First-principles data

| formula | case | method | spin population summed over all Ga atoms [electrons] | spin population summed over all Li atoms [electrons] | spin population summed over all O atoms [electrons] | spin population summed over all Zn atoms [electrons] |
|---|---|---|---|---|---|---|
| β-gallium oxide | pair made of a lithium-for-gallium substitution and a zinc-for-gallium substitution, q = 0, S = 1/2, 4-fold and 4-fold coordinated Ga sites with mean O–Ga distances of 1.84 and 1.84 Å, approximate C1 symmetry | DD-PBE0 on HSE06 geometries | -0.02 | 0.00 | 1.02 | 0.00 |